According to DFT-r2SCAN, HCrO2 (Pc) has a maximum local spin moment of 2.527 μ_B.
At the DFT (LDA) level, BaMg2N2O8 (P-3) shows an effective mass of electrons of 0.59 m_e.
At the PET-OMAD-S (machine-learned potential) level, Na2CdCl4 (Cmmm) shows a V/N of 25 Å³ per atom.
According to HISS, Ta3IrRh2 (P4/mmm) has a calculated band gap E_g of 0.0 eV.
According to DFT-HSE06, the (001) surface of potassium tetraiodoaurate(III) (P21/c) (13.5-Å-thick slab) has a surface energy of 0.1 J m-2.
At the DFT (LDA) level, the In_Ge defect (4-fold site) in Sr2Pt4AlGe3 (P-4m2) (1 out of 12) (remark: doubtful: it includes the strain energy of another functional's geometry) shows an energy of substitution of 0.4 eV.
According to BEEF-vdW, In substituting for Si (11-fold site) in Ni2Si (P-62m) (1 in 9) (remark: doubtful: it includes the strain energy of another functional's geometry) has an energy of substitution of 1.9 eV.
According to DFT-PBEsol, Pb4SnS4Se(010) surface (Imm2) (5.9-Å-thick slab) has a surface energy of 0.2 J m-2.
At the DFT (LDA) level, HfTiCu (P4/nmm) shows a density of states within about 0.2 eV of the Fermi energy of 0.635 states/eV per atom.
At the DFT-r2SCAN level, Sn substituting for Ag in B11 TiAg (P4/nmm) (1 in 16) shows a density of states within about 0.4 eV of the Fermi energy of 0.553 states/eV per atom.
According to DFT-PBEsol, the (110) surface of Al2AsBi (I-42d) (8.5 Å film) has a surface energy of 0.6 J m-2.
According to DFT-HSE06, Sr2ZnPBi (Cmc21) has a calculated band gap E_g of 0.3 eV.